WC run on Hg3Mg6SeS5Te3 (P31m) (remark: doubtful: it includes the strain energy of another functional's geometry) finished: ΔH_mix relative to HgMg2Se2Te (P3m1) and HgMg2S2Te (P3m1) = 0.723 meV atom⁻¹